DFT results

The (102) surface of Ba2SrO3 (Fddd) (ending in half a plane of Ba2O2 over BaSrO2, from the bulk band edges) was studied in HSE06 hybrid DFT, where its ionization energy equals 3.88 eV.

The (0001) surface of MgMoN2 (P63/mmc) (ending in half a plane of Mg over N, from the bulk band edges) was studied in r2SCAN meta-GGA, where its ionization energy equals 2.73 eV.